## amorphous indium gallium zinc oxide with an atomic ratio of In:Ga:Zn = 5:1:6, O atom (bonded to 1 In and 3 Zn; 3.25 Å from the defect) at an O vacancy holding two H (charge 0; as two H on metals; the missing O was bonded to 2 In and 1 Ga; nearest metals Ga at 1.8 Å, In at 2.1 Å, Zn at 3.0 Å, In at 3.2 Å and Zn at 3.4 Å)
HSE06 on r2SCAN geometries results
remark: such values missed their lab check; a learned potential made the glass; includes a lasting rearrangement of the glass
NQCC C_Q for ¹⁷O: 3.76 MHz